Computed values

We ran vdW-DF2 on Mg3BN3 (P4/mmm, no. 123) (+1.5% strain along the [001] axis, no transverse cell relaxation) and found that its energy relative to the unstrained cell is 1.944 meV/atom and its uniaxial stress, positive in tension is 3.617 GPa.
We ran PET-MAD-S 1.6 (machine-learned potential) on Ta5W4Mo (P4/mmm, no. 123) and found that its volume is 16.8 Å³/atom.
We ran HISS on LaCoSb (I41md) (remark: doubtful: it relaxed to a cell whose proportions differ from the given one's by over 8%) and found that its volume is 23.4 Å³/atom.
When FeB-type MnB (Pnma, no. 62) (+0.75% equibiaxial strain in (010)) is calculated with r²SCAN, the density of states within about 0.2 eV of the Fermi level is 0.222 states/eV per atom, the spin polarisation near the Fermi level is -25.30 %, the largest spin moment on one atom is 2.304 μB, the energy relative to the unstrained cell is 1.441 meV/atom and the mean in-plane stress, positive in tension is 3.780 GPa.
When VCu2Ge (I4/mmm, no. 139) (ε_[110] = +1%, uniaxial) is calculated with MS-PBEl, the density of states within about 0.2 eV of the Fermi level is 0.802 states/eV per atom and the mean Fermi velocity is 3.710 10⁵ m/s.
When Ga2AlAs3 (I-4m2) is calculated with r²SCAN (remark: without LO-TO splitting), the top optical phonon is 382 cm-1.
When PbCdSn4Te6 (P2/m, no. 10) (pressure: 6 GPa) is calculated with r²SCAN, the calculated band gap is 0.00 eV.
When CrFe3 (P4/mmm, no. 123) is calculated with BLYP (remark: doubtful), the calculated band gap is 0.00 eV.
When Sr3C (Cmme) is calculated with r2SCAN+D3(BJ)+SOC, the density of states within about 0.2 eV of the Fermi level is 1.023 states/eV per atom.
We ran PET-OMat-S (machine-learned potential) on BaMgInGa2 (F222, no. 22) and found that its bulk modulus is 39 GPa.
We ran PBEsol+D3(BJ) on In5Ga3Te4Se4 (P3m1, no. 156) (remark: doubtful: the gap is so narrow that the bands may be crossed or inverted) and found that its calculated band gap is 0.12 eV.
When InB2N3 (P63/m, no. 176) (pressure: 2 GPa) is calculated with r2SCAN+rVV10, the volume is 10.5 Å³/atom.